{"formula": "free-standing (001) slab of polar orthorhombic (Pca21) Hf₀.₅Zr₀.₅O₂ with 6 cation layers", "case": "polar axis c, Hf and Zr in alternate planes, in-plane lattice relaxed, with areas as cut, with 1 × (OH⁻ added on the positive face and H⁺ added on the negative face) per 26 Å² cell", "xc": "one-shot HSE06 on r²SCAN+rVV10 orbitals and geometries", "remark": "not checked against measurements; rough, as the bare film leaves this phase", "adsorption energy ΔE_ads of H₂O on the bare slab, normalized per pair of surface charges added (negative if stabilizing) [eV]": 1.166}
{"formula": "CH₃I* → CH₃* + I* on the Al-terminated θ-CuAl₂(001) surface", "xc": "optB88-vdW//rev-vdW-DF2", "remark": "not checked against measurements", "reaction energy with each species adsorbed separately [eV]": -1.71}
{"formula": "3-layer WSe₂ with AbA CaC AcA stacking", "case": "stacking listed bottom to top, anions in uppercase", "xc": "HSE06 on r²SCAN+rVV10 geometries", "remark": "not checked against measurements", "projected weight of the lowest-energy conduction band state on layer 2 from the bottom [%]": 51, "projected weight of the lowest-energy conduction band state on layer 3 from the bottom [%]": 32}
{"formula": "reduced-density amorphous InGaZnO₄ (ρ = 4.75 g cm⁻³)", "case": "O atom (bonded to 1 In and 2 Ga at 1.84 to 2.24 Å), pristine structure from quench run 3", "xc": "LAK on r²SCAN geometries", "remark": "such values missed their lab check; a learned potential made the glass", "¹⁷O quadrupolar coupling constant C_Q [MHz]": 5.03}
{"formula": "reaction Rh(C2H4)2Cp(g) + 5/4 CH3CH2OH(g) → Rh(s) + 5/4 CH2CO(g) + 9/2 C2H4(g)", "xc": "RPBE//rev-vdW-DF2", "remark": "this method missed its lab check, putting depositions too far uphill", "electronic energy change of the reaction, ΔE [eV]": 2.08, "free energy of reaction, ΔGr, at 200 °C and a partial pressure of 1 bar for each gas [eV]": -1.02, "free energy of reaction, ΔGr, at 300 °C and a partial pressure of 1 bar for each gas [eV]": -1.59, "free energy of reaction, ΔGr, at 400 °C and a partial pressure of 1 bar for each gas [eV]": -2.16}
{"formula": "AlBrCl₂ adsorbate on Al₃Ti(110), Al-terminated", "xc": "optB88-vdW//rev-vdW-DF2", "remark": "the same calculation in rev-vdW-DF2 missed its lab check", "adsorption energy, with more negative values meaning stronger binding [eV]": -2.10, "formation energy (reference phases: Al(s), HBr(g), HCl(g), H₂(g)) [eV]": -5.37}
{"formula": "gaseous MoHF4", "case": "name: tetrafluorohydridomolybdenum", "xc": "B2GP-PLYP-D3(BJ)//ωB97X-D3(BJ)", "remark": "not checked against measurements", "vertical IP [eV]": 10.12, "vertical electron affinity [eV]": 2.07, "adiabatic electron affinity (AEA) [eV]": 3.14, "anion vertical detachment energy [eV]": 3.72}
{"formula": "amorphous SiO2 with 4.1 OH per nm²", "case": "reaction O-H* + MoO2Cl2 → O-MoO2Cl* + HCl at a full inhibitor layer of aniline (bound by aniline + OH* → C6H6N* + H2O; 3.4 per nm²), less one molecule per cell,, 1.45 nm² cell", "xc": "optB88-vdW//r²SCAN+rVV10", "remark": "not checked against measurements; one patch of a glass that a learned potential made; the slab has a lower form", "ΔETS (vs. separated reactants) [eV]": 0.14, "activation barrier from the adsorbed state [eV]": 0.95, "final-state energy with products adsorbed, relative to reactants at infinite separation [eV]": -0.26, "reaction energy from the separated reactants to the separated products [eV]": 0.02}